compound	symmetry	functional	result
PuCdF6	No. 225	HSE06 hybrid DFT	calculated smallest valence-to-conduction band separation at the same k-point 3.96 eV
TlNaFr2I6	No. 225	HSE06 hybrid DFT	calculated smallest valence-to-conduction band separation at the same k-point 0.64 eV; calculated band gap in the presence of spin-orbit coupling 0.48 eV; calculated SOC-corrected minimum direct gap 0.48 eV
Tl2SbOF5	No. 107	HSE06 hybrid DFT	calculated smallest valence-to-conduction band separation at the same k-point 4.24 eV; calculated band gap in the presence of spin-orbit coupling 4.09 eV; calculated SOC-corrected minimum direct gap 4.09 eV
RbCs4Br5	No. 139	HSE06 hybrid DFT	calculated smallest valence-to-conduction band separation at the same k-point 5.52 eV; calculated band gap in the presence of spin-orbit coupling 5.34 eV; calculated SOC-corrected minimum direct gap 5.34 eV